In5As3Sb2 (R3m), (11-20) surface, 6.6 Å film
functional: DFT (PBEsol)
average nearest-neighbor distance ⟨d_NN⟩: 2.670 Å
extent of the slab's atomic coordinates along the surface normal: 5.217 Å
shortest interatomic distance d_min: 2.614 Å

nickel indium antimonide Ni₃In₂Sb₂ (Cm), (010) surface, film 8.1 angstroms in thickness
functional: DFT (PBE)
average nearest-neighbor distance ⟨d_NN⟩: 2.555 Å
extent of the slab's atomic coordinates along the surface normal: 6.573 Å
shortest interatomic distance d_min: 2.493 Å